DFT results

## ordered Sr0.5Ca0.5F (R-3m)
HSE06 results
shear modulus (Hill average): 21.41 GPa
Young's modulus (Hill average): 55.14 GPa
elastic constant C11: 72.10 GPa
elastic constant C12: 30.36 GPa
elastic constant C13: 27.38 GPa
elastic constant C33: 75.69 GPa

## PuGe3 (Pm-3m), (111) face, d_slab = 4.8 Å
PBEsol+SOC results
remark: not the ground state
largest spin moment on one atom: 4.711 μB
largest orbital moment on one atom, in size: 2.124 μB

## HgZn2SSe2 (Imm2), (010) surface, 8.1 Å film
r2SCAN results
electron affinity: 4.22 eV

## Ta6Nb (C2/m), (100) face, d_slab = 10.3 Å
HSE06 results
work function: 4.16 eV

## Cu2CdSnSSe3 (Cm)
HISS results
remark: doubtful
calculated widest gap near the Fermi level: 1.155 eV

## ordered Ge1.5Si2.5C3 (P1)
HSE06 results
density of states within about 0.4 eV of the Fermi level: 0.090 states/eV per atom

## Ca6Sc2Cu5Au3 (I4mm)
r2SCAN results
formation energy: -0.35 eV per atom

## ZrPtSi (P-62m)
PET-MAD-S 1.6+D3(BJ) (machine-learned potential) results
shear modulus (Hill average): 81.81 GPa
Young's modulus (Hill average): 212.3 GPa
elastic constant C11: 284.4 GPa
elastic constant C12: 119.4 GPa
elastic constant C13: 127.8 GPa
elastic constant C33: 257.4 GPa

## Ti2NbGe2 (P4/mbm), Nb_Ti^0 center, 40-atom simulation cell
PBEsol results
density of states within about 0.4 eV of the Fermi level: 0.506 states/eV per atom

## Na2InBiI6 (R3), Hf_Bi center, 1 in every 4 substituted
r2SCAN+D3(BJ) results
net spin moment of the cell: 1 μB
largest spin moment on one atom: 0.575 μB

## RhPtCu4 (P4/mmm), (110) face, d_slab = 3.8 Å
TM results
density of states within about 0.2 eV of the Fermi level: 1.139 states/eV per atom

## K2NiPbN6O12 (Fm-3)
PBEsol results
calculated widest gap near the Fermi level: 0.929 eV
calculated gap between filled and empty levels: 0.929 eV

## ordered HgSe0.5Te0.5 (Pmn21), (100) face, d_slab = 9.0 Å
HSE12 results
calculated band gap: 1.54 eV

## Hf4Ru7Ge6 (Im-3m), Ru_Hf^0 center, supercell size: 34 atoms, reference: pure elements
PBEsol results
formation energy: 3.63 eV

## L12 TaRh3, (111) face, d_slab = 13.3 Å
r2SCAN results
work function: 4.95 eV

## cinnabar HgTe
HSE12 results
calculated widest gap near the Fermi level: 1.514 eV
calculated gap between filled and empty levels: 1.514 eV
experiment: HgTe (F-43m): band gap = 0.0 eV (300 K)

## Co2NiGa3 (P-3m1), (10-10) face, d_slab = 7.0 Å
PBEsol results
magnetic moment: 0.04 μB per atom

## Mg2NiGa3 (Cmcm), (010) face, d_slab = 12.7 Å
PBEsol results
density of states within about 0.2 eV of the Fermi level: 0.435 states/eV per atom

## Sr4Ru2CoNiSi4 (I-42m)
r2SCAN results
volume: 24.1 Å³ per atom

## matlockite-type YOCl, (100) face, d_slab = 9.7 Å
LAK results
ionization energy: 6.25 eV

## Zr4SnSe10, neutral Se vacancy (site 4 of 5) in a sheet, 30-atom cell
HSE12 results
calculated widest gap near the Fermi level: 1.468 eV
calculated gap between filled and empty levels: 1.468 eV

## Sc2Bi3SbTe9 (P1), V_Te^0 center (site 6 of 9), 30-atom simulation cell
HSE06+D3(BJ) results
calculated widest gap near the Fermi level: 0.691 eV
calculated gap between filled and empty levels: 0.691 eV

## Ti3WRu2 (P4/mmm), (110) face, d_slab = 8.7 Å
r2SCAN+SOC results
remark: doubtful: it includes the strain energy of another functional's geometry
surface energy: 2.84 J/m²

## NiAuAgIn2 (P3m1)
optB86b-vdW results
density of states within about 0.2 eV of the Fermi level: 0.476 states/eV per atom

## Zr6AlO (R-3)
r2SCAN results
density of states within about 0.4 eV of the Fermi level: 0.832 states/eV per atom

## ScSb3Se3Te3 (Cm)
r2SCAN+D3(BJ) results
lattice constant a: 7.112 Å
lattice constant b: 4.107 Å
lattice constant c: 20.09 Å

## KHO (P2₁/c, No. 14), Rb-for-K substitution, 1 out of 24
HSE06 results
remark: doubtful: the cells may differ in a second way, such as a distortion that only some of them made, so their differences needn't come from the stated change
calculated widest gap near the Fermi level: 5.412 eV
calculated gap between filled and empty levels: 5.412 eV

## Sc6CuSe2 (P-62m)
r2SCAN results
density of states within about 0.4 eV of the Fermi level: 1.015 states/eV per atom
shear modulus (Hill average): 48.60 GPa
Young's modulus (Hill average): 121.3 GPa
elastic constant C11: 140.5 GPa
elastic constant C12: 61.28 GPa
elastic constant C13: 49.57 GPa

## Ba3SrTa2O9 (P-3m1), Zn_Ta center, 1 in every 4 substituted
HSE06 results
calculated widest gap near the Fermi level: 2.761 eV
calculated gap between filled and empty levels: 0.000 eV
net spin moment of the cell: 3 μB
largest spin moment on one atom: 0.586 μB

## Ag2SiTe3 (P21/c), (010) face, d_slab = 7.3 Å
EV93 results
ionization energy: 4.63 eV

## ordered Fe2CoSn0.5Si0.5 (P-4m2), Ge_Sn center, 25% Ge-doped
OFR2 results
density of states within about 0.4 eV of the Fermi level: 0.630 states/eV per atom
spin polarisation near the Fermi level: -4.79 %
net spin moment of the cell: 41.45 μB
largest spin moment on one atom: 2.763 μB

## FeCo2Pt (P4mm), (110) surface, 7.4 Å film
HSEsol results
density of states within about 0.2 eV of the Fermi level: 0.246 states/eV per atom
spin polarisation near the Fermi level: -28.13 %
largest spin moment on one atom: 3.352 μB